thermal ALD of NiSi2 on Si-terminated NiSi2(111) from Ni(Me-amd)2, then Si2H6 (doses: 10 Pa for 2 s then 100 Pa for 10 s, with 5 s purges, Me-amd: N,N'-dimethylacetamidinate) was studied in a mean-field microkinetic model on RPBE//rev-vdW-DF2 (worse than guessing on published processes) (remark: this model missed its lab check; growth from the precursor alone may be false; the precursor already loosens a ligand as it lands; the model has no sink for the precursor's carbon, so any that stays limits growth; saturation is unsure, as dense layers rebuild the surface; no growth of NiSi2, with solid C favoured; that may be false, as this functional puts deposition too far uphill; not yet steady), where its net growth per cycle of nickel at a deposition temperature of 200 °C equals 0.0097 atoms/nm², its net growth per cycle of silicon at a deposition temperature of 200 °C equals 0.0080 atoms/nm², its net growth per cycle of nickel at a deposition temperature of 300 °C equals 0.00 atoms/nm² and its net growth per cycle of silicon at a deposition temperature of 300 °C equals 0.00 atoms/nm².
Within a mean-field microkinetic model on optB88-vdW//rev-vdW-DF2 (worse than guessing on published processes), thermal ALD of NiSi on Ni/Si-terminated NiSi(111) from Ni(CO)4, then SiHCl3, then H2 (doses: 10 Pa for 2 s then 100 Pa for 10 s then 100 Pa for 10 s, with 5 s purges) (remark: this model missed its lab check; growth from the precursor alone may be false; the model has no sink for the precursor's carbon, so any that stays limits growth; no growth of NiSi, with solid C favoured; that may be false, as this functional puts deposition too far uphill) is found to have a net growth per cycle of nickel at a deposition temperature of 100 °C of 0.00 atoms/nm², a net growth per cycle of silicon at a deposition temperature of 100 °C of 0.00 atoms/nm², a net growth per cycle of nickel at a deposition temperature of 200 °C of 0.00 atoms/nm² and a net growth per cycle of silicon at a deposition temperature of 200 °C of 0.00 atoms/nm².